baddeleyite-type HfO2, substitutional aluminum on the hafnium site, charge 0, spin 1/2, about C1 symmetry, nucleus: O with 3 Hf at 2.04 to 2.17 Å, 2.74 Å from the atom with the most spin | r2SCAN on HSE06 geometries (remark: a lower, rearranged state exists) | quadrupolar coupling constant χ of oxygen-17 1.14 MHz | net unpaired spin inside the atomic Voronoi polyhedron 0.054 electrons
alpha-quartz SiO2 in P3221, As on Si's site next to P on Si's site, charge -1, spin 1/2, about C1 symmetry, nucleus: O with 1 Si at 1.59 Å and 1 As at 1.82 Å, 1.82 Å from the atom with the most spin | r2SCAN on HSE06 geometries (remark: this charge is never the stable one) | quadrupolar coupling constant χ of oxygen-17 -6.70 MHz | net unpaired spin inside the atomic Voronoi polyhedron 0.051 electrons
alpha-Al2O3, vacancy–carbon defect pair (v_{Al}–C_{Al}), charge +1, spin 3/2, about C1 symmetry, nucleus: O with 4 Al at 1.85 to 2.07 Å, 2.44 Å from the atom with the most spin | r2SCAN on HSE06 geometries (remark: a state with opposed spins is lower; the ground state is unsure; the sign means little, as η is near 1) | quadrupolar coupling constant χ of oxygen-17 0.87 MHz